Computed values

According to transition-state theory on rev-vdW-DF2//r2SCAN+rVV10 (no better than guessing on published processes), the initial uptake of MoOF4 after the inhibitor acetylacetone (enol) (100 Pa; a full layer wherever it stays) on bare Mo(110) surface versus an amorphous Si$_{3}$N$_{4}$ surface with 4.3 NH$_{2}$ per nm² and 4.3 NH per nm² (precursor partial pressure 10 Pa) (remark: this method missed its lab check on sticking probabilities; first steps on ideal surfaces, not a film's selectivity; one patch of a glass that a learned potential made; the limits are for a further step that takes 1 s or no time; the slab has a lower form; this approach missed its lab check on selectivity; uptake on Mo(110) is rough) has a lower limit of log10 of the uptake rate on Mo(110) over that on Si3N4 (250 °C) of -13.6, a lower limit of log10 of the uptake rate on Mo(110) over that on Si3N4 (400 °C) of -14.3, a lower limit of log10 of the uptake rate on Mo(110) over that on Si3N4 (550 °C) of -14.7, a upper limit of log10 of the uptake rate on Mo(110) over that on Si3N4 (250 °C) of -7.2, a upper limit of log10 of the uptake rate on Mo(110) over that on Si3N4 (400 °C) of -6.5 and a upper limit of log10 of the uptake rate on Mo(110) over that on Si3N4 (550 °C) of -5.8.